Formula & Space group & Theory & ρ$_{calc}$ [g/cc] & Cohesive energy per atom [eV/atom] & Electronic DOS g(E$_F$) [per eV per atom] \\
\hline
cubic Rb$_4$AgAu$_3$ & #229 & DFT-r2SCAN & 6.15 & 2.20 & 0.01 \\